First-principles data

ZnCdRh4O8 (space group F-43m) was studied in LDA (remark: doubtful: it includes the strain energy of another functional's geometry), where its ZnRh$_{2}$O$_{4}$–CdRh$_{2}$O$_{4}$ mixing energy (Fd$\bar{3}$m endmembers as reference) equals 14.45 meV per atom.